{"compound": "RbKNa₂S₂", "space_group": "#99", "method": "MACE-MPA-0 (machine-learned potential)", "E_mix (ref. KNaS and RbNaS, both P4/nmm) [meV atom⁻¹]": 3.431}